DFT results

We ran PBEsol+U on Ba₂TiZrO₆ (P4/mmm) (+2% uniaxial strain along [100]) (remark: doubtful) and found that its harmonic mean of the directional hole effective masses is 1.284 m₀.
When Cs₂NaAuCl₆ (I4/mmm) (-1.2% biaxial strain in the (110) plane) is calculated with DFT (PBE) (remark: doubtful), the harmonic mean of the directional hole effective masses is 2.236 m₀.
When ScAlO₃ (Pm3̄m) is calculated with LAK, the harmonic mean of the directional hole effective masses is 0.673 m₀.
When gahnite (ZnAl₂O₄) (+2.4% biaxial strain in the (001) plane, other dimensions held) is calculated with DFT (PBEsol) (remark: doubtful), the harmonic mean of the directional hole effective masses is 0.854 m₀.
We ran DFT (PBE) on KBiTe₂ (R3̄m) (-0.8% biaxial strain in the (0001) plane) (remark: doubtful) and found that its harmonic mean of the directional hole effective masses is 1.117 m₀.
We ran DFT (PBE) on HfSiO4 (Ima2) (remark: doubtful) and found that its harmonic mean of the directional hole effective masses is 2.198 m₀.
We ran GLLB-SC on ordered Hf₀.₇₅Zr₀.₂₅O₂ (P4̄2m) (+1% biaxial strain in the (001) plane) (remark: doubtful) and found that its harmonic mean of the directional hole effective masses is 1.951 m₀.
When ordered InP₀.₇₅As₀.₂₅ (Cm) is calculated with SCAN, the harmonic mean of the directional hole effective masses is 0.094 m₀.
We ran DFT (PBEsol) on Ti2ZrSnO8 (I-4) (+2.4% uniaxial strain along [001]) and found that its harmonic mean of the directional hole effective masses is 2.956 m₀, its strain energy is 3.487 meV/atom and its stress along the uniaxial loading direction (positive for tension) is 4.564 GPa.
When Bi2PbTiO6 (Pmm2) is calculated with SCAN (remark: doubtful), the harmonic mean of the directional hole effective masses is 1.114 m₀.
We ran DFT-LDA on Ag₂ZnHgAs₂S₆ (P1) and found that its harmonic mean of the directional hole effective masses is 0.599 m₀.
We ran DFT-LDA on CsRbAgSbCl₆ (F4̄3m) and found that its harmonic mean of the directional hole effective masses is 0.386 m₀.